formula  system  theory  remark  result
Br atom transfer from adsorbed SiBrCH3 to the Si-terminated C54-TiSi2(111) surface, leaving SiCH3*  -  rev-vdW-DF2  this method missed its lab check  E_a from the adsorbed reactant 0.38 eV
elementary step Al(CH3)I* + * → AlI* + CH3* on Al-terminated Al3Ta(110)  -  optB88-vdW//rev-vdW-DF2  the same calculation in rev-vdW-DF2 missed its lab check; the saddle has no imaginary mode on a rigid slab; the surface itself rearranges  E_a from the adsorbed reactant 0.81 eV
reaction Ta(N(CH3)2)3(NH3)* → Ta(N(CH3)2)3(NH2)* + H* on N-terminated ε-TaN(10-11)  -  RPBE//rev-vdW-DF2  -  E_a from the adsorbed reactant 0.49 eV
scission of surface-bound RhH(CO) into surface-bound RhH and CO on Rh(111)  -  optB88-vdW//rev-vdW-DF2  the same calculation in rev-vdW-DF2 missed its lab check  E_a from the adsorbed reactant 0.26 eV
BH2OC(CH3)(CHC(CH3)(O))(ads) → BHOC(CH3)(CHC(CH3)(O))(ads) + H(ads) on Ru(10-15)  -  rev-vdW-DF2  this method missed its lab check  E_a from the adsorbed reactant 0.08 eV; transition-state energy relative to the gas-phase reactant -3.04 eV
COH* → CO* + H* on Mo(110)  -  optB88-vdW//rev-vdW-DF2  the same calculation in rev-vdW-DF2 missed its lab check  E_a from the adsorbed reactant 0.91 eV
CH3C(CH)NC(CH3)(O)NC(CH2)CH2* → CH3C(CH)NC(CH3)NC(CH2)CH2* + O* on Cu(111)  -  RPBE//rev-vdW-DF2  -  E_a from the adsorbed reactant 0.34 eV
SiFN(CH3)2* → N(CH3)2* + SiF* on Ru/Si-terminated RuSi(110) with the CsCl structure  -  rev-vdW-DF2  this method missed its lab check  E_a from the adsorbed reactant 1.07 eV
the reaction C2H5* → CH3* + CH2* on Al-terminated θ-CuAl2(001)  -  RPBE//rev-vdW-DF2  -  E_a from the adsorbed reactant 1.87 eV
CH3C* → CH3* + C* on Co(0001)  -  optB88-vdW//rev-vdW-DF2  the same calculation in rev-vdW-DF2 missed its lab check  E_a from the adsorbed reactant 1.76 eV
the reaction Rh(acac)3* → Rh(CH3C(O)CC(CH3)O)(acac)2* + H* on Al/Rh-terminated RhAl(110)  acac: acetylacetonate  r²SCAN+rVV10//rev-vdW-DF2  the same calculation in rev-vdW-DF2 missed its lab check  E_a from the adsorbed reactant 0.89 eV; transition-state energy relative to the gas-phase reactant -0.49 eV
*CH2N → *HCN + *H on Mo5Si3(110) (Si-terminated)  -  optB88-vdW//rev-vdW-DF2  the same calculation in rev-vdW-DF2 missed its lab check; the barrier may be too low, as DFT didn't follow the whole path  E_a from the adsorbed reactant 1.18 eV
the reaction CpH* → (Cp)* + H* on Si-terminated Mo3Si(110)  -  rev-vdW-DF2  this method missed its lab check  E_a from the adsorbed reactant 0.79 eV; transition-state energy relative to the gas-phase reactant -0.53 eV
elementary step MoCl3* + * → MoCl2* + Cl* on tetragonal MoSi2(112) with Si termination  -  rev-vdW-DF2  this method missed its lab check  E_a from the adsorbed reactant 0.22 eV
the reaction NHCHCHNH* → NHCHCHN* + H* on Al/Ni-terminated NiAl(110)  -  rev-vdW-DF2  this method missed its lab check  E_a from the adsorbed reactant 0.92 eV; transition-state energy relative to the gas-phase reactant -1.34 eV
the reaction SiBrI* → SiBr* + I* on Si-terminated NbSi2(10-12)  -  optB88-vdW//rev-vdW-DF2  the same calculation in rev-vdW-DF2 missed its lab check; the saddle has no imaginary mode on a rigid slab; the surface itself rearranges; the top lies below the separated reactants or products  E_a from the adsorbed reactant -0.05 eV
decomposition of adsorbed SiHN(C(CH3)(NCH(CH3)2))(CH(CH3)2) to adsorbed N,N'-diisopropylacetamidinate and adsorbed SiH on the silicon-terminated (111) surface of NiSi2  iPr-amd: N,N'-diisopropylacetamidinate  RPBE//rev-vdW-DF2  the saddle has no imaginary mode on a rigid slab; the saddle is mainly another motion than the bond's breaking  E_a from the adsorbed reactant 0.71 eV
elementary step *Al(CH3CH(CH2)CH3)2Cl → *Al(CH3CH(CH2)CH3)Cl + *CH3CH(CH2)CH3 over the Al–Ir-terminated IrAl (110) facet  -  rev-vdW-DF2  this method missed its lab check; an adsorbate has partly split  E_a from the adsorbed reactant 0.58 eV
scission of surface-bound Al(C2H5)2 into surface-bound Al(C2H5) and C2H5 on the Al/Co termination of CoAl(110)  -  RPBE//rev-vdW-DF2  -  E_a from the adsorbed reactant 0.03 eV
elementary step CHCHCHC* + * → CHCHC* + CH* on Al-terminated RuAl(100)  -  RPBE//rev-vdW-DF2  -  E_a from the adsorbed reactant 1.52 eV
scission of surface-bound Ti(NH)Cl4 into surface-bound TiCl4 and NH on the N/Ti termination of TiN(100)  -  r²SCAN+rVV10//rev-vdW-DF2  the same calculation in rev-vdW-DF2 missed its lab check; the barrier may be too low, as DFT didn't follow the whole path  E_a from the adsorbed reactant 2.13 eV
the reaction SiF3I* → SiF3* + I* on Ni-terminated δ-Ni2Si(100) (axes b < a < c)  -  rev-vdW-DF2  this method missed its lab check; DFT didn't follow the whole path  E_a from the adsorbed reactant 0.29 eV; transition-state energy relative to the gas-phase reactant -0.50 eV
MoCl4* → MoCl3* + Cl* on the Mo/N-terminated β-Mo2N(001) surface  -  rev-vdW-DF2  this method missed its lab check; it probably has a faster way to split  E_a from the adsorbed reactant 0.53 eV; transition-state energy relative to the gas-phase reactant -5.34 eV
scission of surface-bound CH3CH into surface-bound CH3 and CH on Pt(111)  -  RPBE//rev-vdW-DF2  -  E_a from the adsorbed reactant 1.26 eV